Q: What does binary-encounter-Bethe (BEB) theory on Hartree-Fock orbitals with an ωB97M-V threshold give for gaseous Nb(NH2)3 (name: triamidoniobium) (remark: not checked against measurements; Hartree-Fock's electronic state may differ from DFT's)?
A: The electron-impact TICS at 50 eV is 12.6 Å², the electron-impact TICS at 70 eV is 13.3 Å², the electron-impact TICS at 100 eV is 12.9 Å², the electron-impact TICS at 200 eV is 10.3 Å², the electron-impact TICS at 500 eV is 6.11 Å² and the electron-impact TICS at 1000 eV is 3.71 Å².

Q: What does r²SCAN give for the silicon vacancy defect at the (010)-oriented surface of CrB-type CaSi terminated by calcium atoms (ideal cut, lowest-energy termination) (remark: not checked against measurements; uses lower magnetic states in which it wasn't relaxed)?
A: The harmonic TST attempt frequency for the hop across [001] is 360 THz and the magnitude of the imaginary phonon frequency at the diffusion saddle point, across [001] is 3.6 THz.

Task: estimate the r2SCAN with semicore states result for an O atom (bonded to 3 In and 1 Ga at 1.91 to 2.27 Å) in InGaZnO4 (amorphous, quench rate = 270 K/ps) (defect-free, quenched sample 6) (remark: such values missed their lab check; a learned potential made the glass; the sign means little, as η is near 1).
Answer: ¹⁷O quadrupole coupling C_Q (eQV_zz/h) -2.71 MHz

Q: What does RPBE ΔSCF on r2SCAN+rVV10 geometries give for a Cl atom (in Cl3MoO; bonded to Mo, and to Cu of the surface) of reacted MoOCl4 (split into Cl3MoO (on Cu) and Cl (on Cu)) on adsorbate-free Cu (111) facet (coverage 1.14 per nm²) (remark: not checked against measurements; other products may be lower)?
A: The BE(Cl 2p3/2) + Φ(adsorbate-free surface) − BE(Cl 2p3/2, Cl bonded to Mo in MoOCl4 gas) is -2.66 eV.

Q: What does r²SCAN give for a Ti vacancy defect complexed with the H interstitial in anatase TiO2 in I41/amd (charge -3, atom: O with 2 Ti at 1.79 to 1.81 Å, 2.3 Å from the defect)?
A: The net Bader charge on O in the ground state is -1.06 e and the shift in the QTAIM atomic charge of O from its value in the defect-free crystal is 0.10 e.

Q: What does HISS give for V_Ge near the interface of Si0.5Ge0.5 grown pseudomorphically on Si(001) (4.9 Å into the Si0.5Ge0.5 from interface 1, at a site bonded to 2 Ge + 2 Si, Fermi level at the VBM of Si0.5Ge0.5, against Ge) (remark: one site in one model; not checked against measurements)?
A: The formation energy, charge state 0 is 3.77 eV, the formation energy, charge state -1 is 4.29 eV and the formation energy, charge state -2 is 5.09 eV.

Task: estimate the r2SCAN+rVV10 result for an unsupported (001) nanosheet comprising 4 cationic layers of t-HfO2 (P42/nmc) (indexed on a 3.6 × 3.6 × 5.2 Å cell, bare) (remark: not checked against measurements; it may have no barrier to the lower form; only metastable; the k-mesh can miss a band edge).
Answer: depth of the bulk conduction band minimum below the mean vacuum level of the two faces 3.01 eV

Task: estimate the r2SCAN+rVV10 result for bis(cyclopentadienyl)dihydridomolybdenum adsorbed on Cu native-oxide surrogate, Cu2O(100) with 5.6 bridging OH per square nanometer (1.43 nm² cell) (remark: not checked against measurements).
Answer: molecular adsorption energy (negative if bound) -1.07 eV

Q: What does LAK give for hexagonal Hf5GaSn3 in P63/mcm (r2SCAN structure)?
A: The a-axis ρ₀λ figure of merit in the constant-mean-free-path approximation is 28.4 ×10⁻¹⁶ Ω m², the (ρ₀λ)_c, constant mean free path is 12.7 ×10⁻¹⁶ Ω m² and the ρ×λ figure of merit (constant mean free path, from the isotropic average of the conductivity tensor) is 20.1 ×10⁻¹⁶ Ω m².

Q: What does ωB97M-V without VV10//ωB97X-D3(BJ) give for gaseous TeMe (name: methyltellurium)?
A: The electric dipole moment is 1.21 D.

Q: What does LDA give for polar orthorhombic (Pca21) ZrO2 with Sn on 25% of the cation sites (stress-free, one quasi-random Zr24Sn8O64 cell) (remark: not checked against measurements)?
A: The one third of the trace of the optical dielectric tensor is 5.39.

Q: What does ωB97X-D3(BJ) give for the gas-phase reaction MoCl5 + N2H4 → Mo(NH2NH)Cl4 + HCl?
A: The length of the reacting Mo–Cl bond in the first reactant is 2.28 Å, the Mayer bond order of the reacting Mo-Cl bond in the first reactant is 1.13, the q(Mo) (Hirshfeld, reactant 1) is 0.65 e, the d(H–N) of the reacting bond in the second reactant is 1.02 Å and the H–N Mayer bond order in the second reactant (reacting bond) is 0.99.

Task: estimate the LDA result for Cd-doped, O-deficient tetragonal Hf0.5Zr0.5O2 (P42/nmc) with Cd on 6.25% of cation sites and compensating vacancies on 3.12% of O sites (stress-free, one quasi-random Hf15Zr15Cd2O62 cell) (remark: the same calculation in r2SCAN+rVV10 missed its lab check; the tetragonal cell is distorted, and is tetragonal only on average).
Answer: average clamped static dielectric constant 38.5, smallest principal static relative permittivity, strain-clamped 24.8, intermediate principal clamped static permittivity ε^S 30.7 and largest principal static dielectric constant at fixed strain 60.1

Task: estimate the ωB97M-V//r2SCAN+rVV10 result for Mo(CO)6 on clean MgO(100) (coverage 0.71 per nm², intact) (remark: not checked against measurements; a bond of the surface opens).
Answer: binding energy to the surface (negative if bound) -0.43 eV

Q: What does r2SCAN on r2SCAN+rVV10 geometries give for the reaction Al-O + HF → Al-F + H-O of one molecule with one Al-O bond in amorphous-phase Al2O3 (at one 1.91 Å bond picked as typical, with the attacked Al bonded to 5 O, and the leaving O to 4 Al at angles of 91°, 92° and 156° to the bond) (remark: the same calculation in r2SCAN+rVV10 missed its lab check on reaction energies; a learned potential made the glass; the search is unsure in glasses with a metal; the molecule splits at another bond first; the attacked bond doesn't fully break)?
A: The energy change on reaction, starting from the free gas and the gas-free glass (negative when favoured) is 0.36 eV.

Task: estimate the HSE06-D3(BJ)//r2SCAN+rVV10 result for the etch step (*N)3SiF + H2O(g) → (*N)2SiF(OH) + *NH (H2O breaking the Si-N back bond) on amorphous Si3N4 with 4.3 F and 4.3 NH per nm² (at the Si that starts bonded to F at 1.58, N at 1.73, N at 1.77 and N at 1.80 Å, whose 1.80 Å bond breaks, 1.16 nm² cell) (remark: not checked against measurements; its edge-sharing tetrahedra may be unusually reactive; one patch of a glass that a learned potential made; one site of one small amorphous model; the surface is metastable, as it has a lower form).
Answer: E(product) − E(separated reactants) -1.58 eV